Compound & Space group & System & Theory & Remark & Anisotropic ¹⁸³W hyperfine coupling constant b (A∥ = a + 2b) [MHz] \\
\hline
monoclinic HfO2 & P21/c & Sr on Hf's site next to W on Hf's site, charge -2, spin 1, about C1 symmetry, nucleus: W with 7 O at 1.95 to 2.24 Å, part of the defect and with the most spin & HSE06 & transition-metal guests' couplings missed their lab check; the orbital term is left out, and may be large; the isotropic part lacks core polarization; in a test radical the isotropic part was over 25% off the all-electron value & 10.1 \\
monoclinic zirconia & P21/c, #14 & tungsten-on-zirconium substitution (WZr), charge 0, spin 1, about C1 symmetry, nucleus: W with 7 O at 2.02 to 2.20 Å, part of the defect and with the most spin & r2SCAN on HSE06 geometries & transition-metal guests' couplings missed their lab check; the orbital term is left out, and may be large; the isotropic part lacks core polarization; in a test radical the isotropic part was over 25% off the all-electron value & 8.26 \\